{"formula": "W2N3", "sg": "Cm", "case": "dilute Br solute", "xc": "r2SCAN", "ΔH_sol(Br on N site) [eV]": 3.28, "heat of solution of bromine on the nitrogen sublattice at the solubility limit [eV]": 4.13, "change in supercell volume on replacing one nitrogen atom with bromine [Å3]": 8.8}
{"formula": "Bi2O2Te", "sg": "I4/mmm", "case": "interstitial hydrogen", "xc": "r2SCAN, against HSE06's band edges", "E_f(H_i⁺, EF = E_VBM) [eV]": 0.99}
{"formula": "ordered Mg0.75Hg0.25S", "sg": "P-43m", "case": "interstitial boron", "xc": "a hydrogen-like model (on r2SCAN's band mass)", "remark": "a hydrogen-like estimate", "donor ionization energy ΔED from the conduction band edge [eV]": 0.04}
{"formula": "Al2MoO6", "sg": "Pbcn", "xc": "r2SCAN+U", "modulus of rigidity [GPa]": 123, "Young modulus [GPa]": 314}
{"formula": "Zr2GeTe", "sg": "P63/mmc", "case": "(10-11) facet", "xc": "r2SCAN", "surface energy γ [J m⁻²]": 1.2}
{"formula": "MnCoAs", "sg": "Pnma", "xc": "r2SCAN", "density ρ [g/cc]": 7.87, "energy above the lowest-energy combination of other phases [meV/atom]": 37, "cohesive energy Ec [eV per atom]": 3.89, "density of states at the Fermi energy [per eV per atom]": 0.26}
{"formula": "Mo2Be3B2", "sg": "Cmmm", "xc": "r2SCAN", "cell volume per atom [Å3/atom]": 10}
{"formula": "NaNb3O6", "sg": "Immm", "xc": "HSE06", "calculated minimum direct energy gap [eV]": 0.93, "calculated band gap with SOC [eV]": 0.29, "density ρ [g/cc]": 5.58, "energy above the lowest-energy combination of other phases [meV/atom]": -29}
{"formula": "Y2Pt3Cu", "sg": "R-3m", "case": "(01-15) surface", "xc": "r2SCAN", "work function Φ [eV]": 3.7}
{"formula": "Sn3WO6", "sg": "C2/c", "xc": "a search for surface states (r2SCAN)", "calculated extension of empty surface states into the gap from the conduction band edge [eV]": 0.00, "calculated extent of occupied surface states into the band gap [eV]": 0.00, "calculated total extent of surface states into the band gap [eV]": 0.00}
{"formula": "CaHf3N4", "sg": "R-3m", "case": "(01-18) facet", "xc": "r2SCAN", "work function Φ [eV]": 1.8}
{"formula": "Zr3Al3C", "sg": "Fd-3m", "xc": "r2SCAN", "cell volume per atom [Å3/atom]": 17}
{"formula": "Th3Pd12Hg", "sg": "Im-3m", "xc": "r2SCAN", "cell volume per atom [Å3/atom]": 18}
{"formula": "BaAg2O2", "sg": "I41/amd", "xc": "HSE06", "calculated bandgap [eV]": 3.1}
{"formula": "Bi15Zr16SbO56", "sg": "R-3m", "xc": "r2SCAN", "formation energy from the elements [eV per atom]": -2.5}
{"formula": "Hf(CN2)2", "sg": "Pbcn", "xc": "r2SCAN+rVV10", "bulk modulus K [GPa]": 48}
{"formula": "LiSrPd2As2", "sg": "P-3m1", "xc": "r2SCAN", "magnetic moment per atom [μB/atom]": 0.0}
{"formula": "LaAgTiO4", "sg": "P4/nmm", "xc": "a fit to the RPA's screening (on r2SCAN's bands)", "screening wave vector [Å⁻¹]": 1.43}
{"formula": "Pr2BiTe", "sg": "I41/amd", "xc": "r2SCAN+rVV10", "bulk modulus K [GPa]": 59}
{"formula": "Ag2ZnSiO4", "sg": "I-4", "xc": "HSE06", "calculated minimum direct energy gap [eV]": 2.52, "calculated band gap with SOC [eV]": 2.05, "density ρ [g/cc]": 5.92, "energy above the lowest-energy combination of other phases [meV/atom]": 13}
{"formula": "Li2SrSiO4", "sg": "P3121", "xc": "G0W0 from r2SCAN", "calculated electronic energy gap Eg in the G0W0 approximation [eV]": 7.87}
{"formula": "ordered HfGa1.5Al0.5", "sg": "Cmmm", "case": "(130) facet", "xc": "r2SCAN", "work function Φ [eV]": 4.2}
{"formula": "Ca5Ag3", "sg": "I4/mcm", "xc": "r2SCAN", "density ρ [g/cc]": 3.68, "energy above the lowest-energy combination of other phases [meV/atom]": -5, "cohesive energy Ec [eV per atom]": 2.64, "density of states at the Fermi energy [per eV per atom]": 0.64}
{"formula": "MoZn16Sn15Sb16As16", "sg": "P1", "xc": "r2SCAN+rVV10", "formation energy from the elements [eV per atom]": -0.1}